{"compound": "reaction Hf(CH3O)(MeCp)2(NH2)* → Hf(CH3O)(MeCp)2* + NH2* on Hf/N-terminated HfN(100)", "method": "rev-vdW-DF2", "length of the breaking Hf-N bond in the transition state [Å]": 2.98, "ν‡ (magnitude of the imaginary frequency, fixed slab) [1/cm]": 182, "q_Bader(ads) at the TS [e]": -1.44, "ΔE_ZPE‡ for the forward reaction [eV]": -0.09}